First-principles data

Formula; Symmetry; System; Theory; Formation energy [eV]
BaMnF4; Cmc21; neutral Ba vacancy, Ba-rich; r2SCAN+U; 8.29